compound & system & theory & remark & result \\
\hline
freestanding ZrO2 membrane with (111) faces and 6 cation layers, derived from the monoclinic P21/c polymorph & Gd-doped in the top cation layer, 2 Gd on Zr sites and 1 oxygen vacancy per 49 Å², unpassivated & r2SCAN on r2SCAN+rVV10 geometries & not checked against measurements & energy to dissolve cubic bixbyite Gd2O3 in the host and precipitate monoclinic ZrO2 -0.305 eV per Gd; vacuum-level offset of the doped film minus that of the undoped film (dopant-side face relative to the opposite face) -0.28 eV \\
slab model of the tetragonal HfO2 (101) surface (P42/nmc, free-standing, 6 cation layers) & indexed on a 3.6 × 3.6 × 5.2 Å cell, with 2 H2O taken up on each face, doped with 2 Gd for Hf and 1 O vacancy per 45 Å² cell, dopants in the second cation layer at the face with the lower vacuum level before doping & one-shot HSE06 on r2SCAN+rVV10 orbitals and geometries & not checked against measurements & energy to dissolve cubic bixbyite Gd2O3 in the host and precipitate monoclinic HfO2 -0.408 eV per Gd \\